{"compound": "PtTe", "space_group": "R3̄m", "system": "(101̄1) slab, 6.8 Å thick film", "method": "GGA-PBEsol", "density of states within about 0.2 eV of the Fermi level [states/eV per atom]": 0.453}
{"compound": "Cd₂MgC₃N₆", "space_group": "C2/m", "system": "(010) slab, 15.5 Å thick film", "method": "DFT-LDA", "remark": "doubtful: the k-points may have missed a band edge, or a crossing of bands", "electron affinity [eV]": 3.03}
{"compound": "alpha-TeO₂", "system": "Vac_O[0], Te-rich limit, 24-atom supercell", "method": "GGA-PBE", "formation energy [eV]": 0.98}
{"compound": "BiS₂", "space_group": "C2/m", "system": "(001) slab, 13.2 Å thick film", "method": "GGA-PBE", "surface energy [J/m2]": 0.09}
{"compound": "Al₃Ru₂", "space_group": "I4/mmm", "system": "In_Al (next to 9 Al and 5 Ru), 1 out of 27", "method": "optB88-vdW", "density of states within about 0.4 eV of the Fermi level [states/eV per atom]": 0.323}
{"compound": "ZrO₂", "system": "(100) surface slab, ≈7 Å thick, O → S substitution at the outermost O sites", "method": "HSE06@PBE", "calculated band gap [eV]": 2.60}
{"compound": "LiC", "space_group": "Immm", "system": "(010) slab, 7.2 Å thick film", "method": "HSE06@PBE", "calculated smallest direct gap [eV]": 4.042}
{"compound": "4H-SnS₂", "method": "PET-MAD-S 1.6+D3(BJ) (machine-learned potential)", "volume [Å³/atom]": 23.0}